Calculated properties

gas-phase reaction Ti(OMe)4 + SiH4 → TiH(OMe)3 + SiH3(OMe); CCSD(T)//PBE0-D3(BJ) (remark: not checked against measurements; the saddle lies below the separated products; a lower saddle may have been missed); enthalpy of activation at 298 K (one step, relative to separated reactants): 42.7 kJ mol⁻¹
WS2/MoS2/MoS2 heterotrilayer (top to bottom) with stacking order AbA CaC AbA, sites lettered from the bottom, anions in capitals, strained to a common lattice; r²SCAN+rVV10 (remark: not checked against measurements); calculated bandgap energy: 1.13 eV
MoCl5···(CH3)2NNH2 reactant complex on the gas-phase protonolysis pathway to Mo(CH3N(CH3)NH)Cl4 + HCl, doublet; ωB97X-D3(BJ); r(H–Cl) for the bond made in the reaction: 2.80 Å; Mayer bond index of the H-Cl bond that the reaction creates: 0.00
hydroxylated wurtzite ZnO(0001), with 5.6 bridging OH per nm², surface O atom (bonded to H and 3 Zn; level with the surface's top heavy atom; one of 6 alike); r²SCAN+rVV10 (remark: the slab has an unscreened polarization field); bond distance R(O–H): 0.96 Å; O-Zn bond length (min): 2.09 Å; longest O-Zn bond distance: 2.21 Å
acetylacetonato complex Rh(acac)(CO)2 adsorbed on the (111) face of rhodium, acac: acetylacetonate; rev-vdW-DF2; minimum Rh(ads)-Rh(surf) bond distance: 2.50 Å; d(C_ads–Rh_surf), shortest: 1.94 Å; d(O_ads–Rh_surf), shortest: 2.25 Å; longest carbon-carbon bond length in the adsorbate: 1.51 Å; maximum Rh-O bond length within the adsorbate: 2.19 Å; maximum C-O bond length within the adsorbate: 1.34 Å
AlN, platinum replacing aluminum (PtAl), charge -3, Pt relaxed off the site, no free-carrier scattering, averaged over directions; r²SCAN + T-matrix and Boltzmann transport (remark: this method missed its lab check on dopants that give free carriers; the defect's scattering is probably a little low; rough, as it's largely extrapolated to long waves); lattice thermal conductivity (LTC) with 1 × 10^21 defects/cm^3 at T = 300 K: 17.9 W m⁻¹ K⁻¹
phosphosilicate glass with one P to eight Si (modelled as Si32P4O74), one CO molecule, at one cell's bottleneck, centred 2.24 Å from the nearest atom of the undisturbed glass, closest contact C to O 2.58 Å, at the transition state; r²SCAN+rVV10 (remark: the glass is a bond-switching model; what the saddle joins is unconfirmed; the top is approximate, as no saddle converged); highest harmonic frequency of the guest (host atoms fixed): 2140 cm⁻¹; 2nd largest harmonic wavenumber of the guest species with the host immobilized: 270 cm⁻¹; 3rd highest harmonic frequency of the guest (host atoms fixed): 260 cm⁻¹; harmonic wavenumber ν̃ of the 4th highest guest mode in a rigid glass matrix: 240 cm⁻¹; harmonic wavenumber ν̃ of the 5th highest guest mode in a rigid glass matrix: 190 cm⁻¹
Mn in the Σ = 5 (210) symmetric tilt boundary of fcc Cu, tilt axis [001], substituting for Cu, 1.17 solute atoms per nm²; r2SCAN; minimum Mn-Cu distance: 2.65 Å; net Bader charge of the Mn solute atom: 0.77 e; dilation normal to the GB plane relative to the clean GB: 0.05 Å; moment on the Mn solute atom: 4.12 μ_B
H at an interstitial site in amorphous In-Ga-Zn oxide (In:Ga:Zn = 1:2:1 at. ratio), charge +1, as a hydroxyl whose O is bonded to Ga at 1.89 Å, Zn at 2.00 Å, with the next O 2.12 Å from H; r2SCAN (remark: a learned potential made the glass; this method's wavenumbers just missed their lab check); harmonic O–H stretch wavenumber: 3538 cm⁻¹; O–H bond distance: 0.976 Å; Bader atomic charge of H: 0.61 e
ZnO (space group P63mc) doped with 1.2×10²¹ cm⁻³ La (2.78% of the Zn sublattice), periodic array of neutral dopants, at the undoped r2SCAN lattice, no spin-orbit coupling; r2SCAN (remark: the same calculation in HSE06 missed its lab check); calculated doping-induced change in the separation of the host-like conduction and valence band edges: 0.057 eV
gaseous ReO3(NH2), name: amidotrioxorhenium; binary-encounter-Bethe (BEB) theory on Hartree-Fock orbitals with an ωB97M-V threshold (remark: not checked against measurements; Hartree-Fock's electronic state may differ from DFT's); Maxwellian electron-impact ionization rate coefficient at T_e = 2 eV: 7.2e-17 m³/s; Maxwellian electron-impact ionization rate coefficient at T_e = 3 eV: 8.3e-16 m³/s; Maxwellian electron-impact ionization rate coefficient at T_e = 5 eV: 7.3e-15 m³/s; Maxwellian electron-impact ionization rate coefficient at T_e = 10 eV: 4.9e-14 m³/s
Ir [Fm-3m, no. 225], substitutional tantalum atom (TaIr); PBEsol + defect scattering theory (remark: spin-orbit coupling would change it); residual resistivity per atomic percent in the dilute limit: 2.53 μΩ cm per at.%
H2 on O-precovered Ru(10-15) (8.9 O/nm²), 1.35 nm² cell; RPBE//rev-vdW-DF2 (remark: the same calculation in rev-vdW-DF2 missed its lab check on clean surfaces; it may split as it lands; the search may have missed a lower arrangement of the layer); shift in adsorption energy vs. the clean surface (positive if weaker): 0.48 eV
aqueous complex-formation reaction Cu(H2O)4⁺ + C7H5O2⁻ = Cu(C7H5O2)(H2O)2⁰ + 2 H2O, ligand, in any protonation state: benzoate; ωB97M-V/SMD//B3LYP-D4 with no outer waters (remark: this method missed its lab check; the method's mean absolute error on like measurements is 8.1 log units); decadic logarithm of the complexation constant at 25 °C: 6.2; Δ_rG⦵(25 °C): -35.5 kJ mol⁻¹
*CH2NH → *CH2N + *H on RuAl(100) (Al-terminated); harmonic transition-state theory on rev-vdW-DF2 (remark: this method missed its lab check on barriers); log10 of the forward rate constant in s⁻¹ at 200 °C: -2.7; log10 of the forward rate constant in s⁻¹ at 300 °C: 0.1; log10 of the forward rate constant in s⁻¹ at 400 °C: 2.1; log10 of the reverse rate constant in s⁻¹ at 300 °C, per site at unit coverages: 0.8; common logarithm of the reaction probability per molecule striking the surface from the gas at 300 °C: -2.6
Σ3 (441)_1/(225)_2 ATGB (rotation axis [1-10]) in diamond-cubic Si; r2SCAN (remark: not checked against measurements); work of separation: 2.97 J/m²